{"compound": "MoCoP", "space_group": "P-62m", "method": "r2SCAN", "formation enthalpy [eV atom⁻¹]": -0.56}
{"compound": "Ti3Mo2Si2C7", "space_group": "R3m", "method": "SevenNet-l3i5 (machine-learned potential)", "formation enthalpy [eV atom⁻¹]": 0.01}
{"compound": "SrMg3S4", "space_group": "#123", "method": "PET-OMAD-S (machine-learned potential)", "formation enthalpy [eV atom⁻¹]": -1.56}
{"compound": "Ti2CAs", "space_group": "#160", "method": "r2SCAN", "formation enthalpy [eV atom⁻¹]": -0.99}
{"compound": "ZrTaNb2Ge2", "space_group": "P4mm", "method": "PET-OMat-S (machine-learned potential)", "formation enthalpy [eV atom⁻¹]": -0.47}
{"compound": "Ir2AsPO8", "space_group": "#44", "method": "r2SCAN+rVV10", "remark": "doubtful: it includes the strain energy of another functional's geometry", "formation enthalpy [eV atom⁻¹]": -1.22}
{"compound": "Zr2Pd4HgAu", "space_group": "#65", "method": "AM05", "remark": "doubtful: it includes the strain energy of another functional's geometry", "formation enthalpy [eV atom⁻¹]": -0.67}
{"compound": "KBiSn2O6", "space_group": "#99", "method": "PBEsol", "formation enthalpy [eV atom⁻¹]": -1.57}
{"compound": "ScB3N4", "space_group": "#115", "method": "RPA@r2SCAN", "formation enthalpy [eV atom⁻¹]": -0.86}
{"compound": "SnNbS3Se", "space_group": "P3m1", "method": "rVV10", "formation enthalpy [eV atom⁻¹]": -0.70}
{"compound": "Cd2Zn4S3Te3", "space_group": "P3m1", "method": "PBEsol", "formation enthalpy [eV atom⁻¹]": -0.50}
{"compound": "BaCa2O3", "space_group": "#71", "method": "r2SCAN", "formation enthalpy [eV atom⁻¹]": -2.96}
{"compound": "Hf2NbAu", "space_group": "#123", "method": "r2SCAN", "formation enthalpy [eV atom⁻¹]": -0.29}
{"compound": "In2Ga2AlP5", "space_group": "#44", "method": "LDA", "remark": "doubtful: it includes the strain energy of another functional's geometry", "formation enthalpy [eV atom⁻¹]": -0.36}
{"compound": "MoV2N", "space_group": "#12", "method": "PET-OMat-S (machine-learned potential)", "formation enthalpy [eV atom⁻¹]": -0.60}
{"compound": "Hf3ScAg4", "space_group": "#107", "method": "MACE-MPA-0 (machine-learned potential)", "formation enthalpy [eV atom⁻¹]": -0.14}
{"compound": "W4C3", "space_group": "I4/mmm", "method": "MS1", "remark": "doubtful: it includes the strain energy of another functional's geometry", "formation enthalpy [eV atom⁻¹]": 0.28}
{"compound": "Pb2PtSeS2", "space_group": "#15", "method": "HSE06", "formation enthalpy [eV atom⁻¹]": -0.33}
{"compound": "YCoNiB2", "space_group": "I-4m2", "method": "RPA@r2SCAN", "formation enthalpy [eV atom⁻¹]": -0.47}
{"compound": "Zr2CSn", "space_group": "#166", "method": "r2SCAN+SOC", "formation enthalpy [eV atom⁻¹]": -0.86}
{"compound": "Ga2Al2As3Bi", "space_group": "#42", "method": "SCAN", "remark": "doubtful: it includes the strain energy of another functional's geometry", "formation enthalpy [eV atom⁻¹]": -0.32}
{"compound": "Ta3Ru", "space_group": "#71", "method": "HSE06", "formation enthalpy [eV atom⁻¹]": -0.37}
{"compound": "Ba2LaTaO6", "space_group": "C2/m", "method": "SCAN", "remark": "doubtful: it includes the strain energy of another functional's geometry", "formation enthalpy [eV atom⁻¹]": -3.45}
{"compound": "In2Ga2P3Bi", "space_group": "#160", "method": "SG4", "formation enthalpy [eV atom⁻¹]": -0.08}